| Formula | Space group | Case | Theory | Remark | Result |
|---|---|---|---|---|---|
| α-cristobalite SiO2(101) slab bearing 4.9 single silanols (≡Si-OH) per square nanometer of surface | - | band of the Si-O stretch of OH bonded to Si (mixed with the motion of the slab's own bonds; the higher in wavenumber of 2 such; one mode per cell) at the reacting site after the step O-H* + Hf(MeCp)2Me(OMe) → O-Hf(MeCp)2(OMe)* + CH4, 1.6 nm² surface cell | r²SCAN+rVV10 | such values missed their lab check in r2SCAN+rVV10; the product may have lower forms | band position (harmonic approximation) 998 cm⁻¹; harmonic wavenumber ν̃ of the deuterated analogue (D instead of H) 967 cm⁻¹ |
| β-Si3N4(0001) surface with 6.0 F atoms and 6.0 NH groups per nm² | - | etch step (*N)2SiF2 + HF(g) → (*N)SiF3 + *NH (HF breaking the Si-N back bond; once the site has reacted with 1 HF; the site also has a dative bond to *NH2), cell area 1.50 nm² | rev-vdW-DF2//r²SCAN+rVV10 | r2SCAN+rVV10 missed its lab check on barriers; other bonds change too | reverse barrier 2.07 eV |
| Σ9 (110) twist grain boundary in bcc Mo | - | - | r2SCAN | - | largest interstitial void radius, measured to the nearest nucleus 2.02 Å |
| stack of two identically oriented WSe2 monolayers gliding from the AbA BcB to the AbA CaC arrangement | - | biaxial strain of -4%, stacking sequence read from the bottom up, capital letters denote anions | r²SCAN+rVV10 | this method missed its lab check | shear soliton width (Frenkel-Kontorova model) 5.30 nm |
| Si(111), with one H on each top Si atom | - | etch step (*Si)Si(OH)3 + H2O(g) → *SiH + Si(OH)4(g) (H2O breaking the last Si-Si back bond), 1.15 nm² cell | r²SCAN+rVV10 | the reference surface relaxed to a lower form | bond distance of the new Si–H bond in the final state 1.50 Å |
| a-InGaZnO4 at a low density of 5.24 g/cm³ | - | O atom (bonded to 2 Ga and 1 Zn; 3.35 Å from the defect) at an O vacancy holding one H (charge +1; as H on metal; the missing O was bonded to 2 In and 1 Zn; nearest metals In at 2.0 Å, In at 2.1 Å, Zn at 2.2 Å, Zn at 3.1 Å and Ga at 3.2 Å) | HSE06 on r²SCAN geometries | such values missed their lab check; a learned potential made the glass | ¹⁷O NMR quadrupolar coupling parameter C_Q 5.09 MHz |
| t-phase Hf0.5Zr0.5O2 (space group P42/nmc) with 9.38 cation% Ge | - | fully relaxed, single Zr15Hf14Ge3O64 SQS | r²SCAN+rVV10 | - | average AIM (Bader) charge of Ge 2.50 e; average AIM (Bader) charge of Hf 2.74 e; average AIM (Bader) charge of Zr 2.70 e; average AIM (Bader) charge of O -1.35 e |
| alpha-arsenic tritelluride | C2/m | indium-on-arsenic substitution (In_As), Wyckoff position 4i, 6-fold coordinated by Te, average bond length 2.87 Å | HSE06 | - | In–Te nearest-neighbour bond length for charge 0 2.87 Å; In off-site displacement, q = 0 0.07 Å |
| model 2 of the amorphous SiO2/amorphous InGaZnO4 heterostructure | - | Ga atom (bonded to 3 O at 1.80 to 1.83 Å and 1 F at 1.86 Å; bonded to the added F; 3.6 Å into the amorphous InGaZnO4 from the interface) at an O vacancy with added 2 F (charge 0; 2.9 Å into the amorphous InGaZnO4 from the interface) in a stack | PBEsol ΔSCF on HSE06 geometries | atoms' shifts narrowly missed their lab check; one small model of the interface; includes a wider rearrangement of the stack | ΔEB(Ga 2p) referenced to the average line position inside the a-InGaZnO4 layer without the defect 0.25 eV; Ga 2p ΔBE (initial-state part, ref. mean BE inside a-InGaZnO4 without the defect) 0.11 eV; Ga 2p CLS, screening part (ref. mean line inside defect-free a-InGaZnO4) 0.14 eV |
| neutral C atom interacting with a neutral Ar atom in vacuum | - | lowest state found, E(AB) − E(A) − E(B) | scalar-relativistic ωB97M-V | not checked against measurements | pair potential V(r) at r = 0.35 Å 767.0 eV; pair potential V(r) at r = 0.4 Å 550.8 eV; pair potential V(r) at r = 0.45 Å 409.8 eV; pair potential V(r) at r = 0.5 Å 315.1 eV; pair potential V(r) at r = 0.6 Å 199.0 eV; pair potential V(r) at r = 0.7 Å 123.7 eV |
| gas-phase reaction [La(SMe)3]2 → 2 La(SMe)3 | - | - | PBE0-D3(BJ) | not checked against measurements | ΔH_diss(298 K) 276.4 kJ mol⁻¹; reaction entropy at 298 K and 1 bar 192 J/(mol K) |
| the reaction AlCpCl* → Al(Cp)* + Cl* on Al-terminated RuAl(100) | - | - | harmonic transition-state theory on optB88-vdW//rev-vdW-DF2 | the same calculation in rev-vdW-DF2 missed its lab check on barriers | log10(k1/s⁻¹), forward step, T = 200 °C 9.4; log10(k1/s⁻¹), forward step, T = 300 °C 9.9; log10(k1/s⁻¹), forward step, T = 400 °C 10.3 |
| polar orthorhombic (Pca21) Hf0.5Zr0.5O2 with S on 6.25% of the anion sites | - | stress-free, one quasi-random Hf16Zr16O60S4 cell, single domain, axis 1 the long one and 3 along the polarization as counted from fluorite | r²SCAN+rVV10 | not checked against measurements | piezoelectric tensor component e33 -1.83 C m⁻²; piezoelectric tensor component e31 -1.09 C m⁻²; piezoelectric tensor component e32 -1.54 C m⁻²; piezoelectric tensor component e15 -0.09 C m⁻²; piezoelectric tensor component e24 0.68 C m⁻² |
| the reaction CH2C(O)CHCCHC* + O* → CHC(O)CHCCHC* + OH* on Ru(0001) | - | - | RPBE//rev-vdW-DF2 | not checked against measurements | ΔE_rxn (species adsorbed separately) 1.01 eV |
| hydrogenated amorphous silicon carbonitride (SiCN:H) with 21% H (modelled as Si46N32C26H28) | - | reaction Si-C + NH3 → Si-NH2 + H-C of one molecule with one Si-C bond, at the bond with the lowest transition state found | rev-vdW-DF2 on r²SCAN+rVV10 geometries | barely checked against measurements; the glass is a bond-switching model; this glass's gap and easiest reactions may be those of defects; probably about 0.2 eV too low, to judge by coupled cluster on molecules | ETS − E(lowest state of the molecule beside the bond) 0.68 eV |
| second intermediate in the aqueous cleavage of the Si-Si bond of SiH(OH)-SiH2 in the ring SiH(OH)(SiH2)3 (a cluster model of amorphous silicon) by OH⁻ | - | 3 further explicit waters, etchant at 1 mol/L, associative path; at this point: with the bond broken and a new group on the center | B3LYP-D4/C-PCM | - | Si–Si distance to the leaving group 4.608 Å |
| C on the Si site at the (111) twin boundary in MnP-type NiSi | - | area per solute atom of 1.14 nm² | RPBE | not checked against measurements | E_seg at the most stable segregation site, relative to a substitutional site in bulk NiSi (negative if bound) -1.06 eV |
| amorphous In-Ga-Zn-O (In:Ga:Zn = 3:2:1) | - | O atom (bonded to 2 In, 1 Ga and 1 Zn; to 1 In, 1 Ga and 1 Zn without the defect; 3.71 Å from the defect) at an O vacancy (charge 0; the missing O was bonded to 2 In and 1 Zn; nearest metals In at 1.6 Å, In at 2.3 Å, Ga at 2.8 Å, Zn at 2.9 Å and Ga at 3.4 Å) | HSE06 on r²SCAN geometries | such values missed their lab check; a learned potential made the glass | ¹⁷O NMR quadrupolar coupling parameter C_Q 3.92 MHz |
| 4H-silicon carbide | - | lead-on-carbon substitution (Pb_C), 4H structure, uncharged defect at the h site of the C sublattice, mean over all directions | HSE06 (partly with r²SCAN force constants) + T-matrix and Boltzmann transport | the same calculation in r2SCAN missed its lab check; from a small supercell, whose images affect the defect strongly | phonon thermal conductivity at 300 K and a defect density of 1 × 10¹⁷ cm⁻³ 466 W m⁻¹ K⁻¹; phonon thermal conductivity at 300 K and a defect density of 1 × 10¹⁸ cm⁻³ 434 W m⁻¹ K⁻¹; phonon thermal conductivity at 300 K and a defect density of 1 × 10¹⁹ cm⁻³ 312 W m⁻¹ K⁻¹; κph (T = 300 K, N_def = 1 × 10²⁰ cm⁻³) 126 W m⁻¹ K⁻¹ |
| amorphous In-Ga-Zn-O (In:Ga:Zn = 2:1:1) | - | O atom (bonded to 1 In and 2 Ga; 3.81 Å from the defect) at an O vacancy holding two H (charge +2; as one H on metal and a hydroxyl; the missing O was bonded to 2 Ga and 1 Zn; nearest metals Ga at 1.8 Å, Ga at 1.9 Å, Zn at 2.1 Å, Ga at 2.5 Å and Ga at 3.7 Å) | LAK on r²SCAN geometries | such values missed their lab check; a learned potential made the glass | ¹⁷O NMR quadrupolar coupling parameter C_Q 5.25 MHz |
| P21/c monoclinic phase of Hf0.5Zr0.5O2 with La dopants at 6.25% of cation sites and charge-neutralizing O vacancies at 1.56% of sites | - | fully relaxed, single Hf15Zr15La2O63 SQS | HSE06 on r²SCAN+rVV10 geometries | not checked against measurements | ΔE vs. Pca2_1 -34.9 meV per formula unit |
| gas-phase dissociative electron attachment e⁻ + Ni(CO)3(SMe2) → Ni(CO)2(SMe2)⁻ + CO | - | - | r²SCAN-D4//ωB97X-D3(BJ) | not checked against measurements; the double hybrid and the other functionals disagree | thermochemical threshold at 0 K 0.87 eV |
| the gas-phase reaction CH3CH(CH3)CH2CH(CH3)CH3 → CH3CH(CH3)CH2CHCH3 + CH3 | - | - | r²SCAN+rVV10//PBE0-D3(BJ) | not checked against measurements | molar enthalpy of reaction at 298 K 326.4 kJ mol⁻¹ |
| Au2Ga | Cmc21 | r2SCAN structure, axes a < c < b | r²SCAN with spin–orbit coupling | - | specific Sharvin conductance, (001) plane 0.264 ×10¹⁵ S/m²; specific Sharvin conductance, (100) plane 0.314 ×10¹⁵ S/m²; specific Sharvin conductance, (010) plane 0.286 ×10¹⁵ S/m²; specific Sharvin conductance, (110) plane 0.312 ×10¹⁵ S/m²; specific Sharvin conductance, (101) plane 0.304 ×10¹⁵ S/m²; specific Sharvin conductance, (011) plane 0.270 ×10¹⁵ S/m² |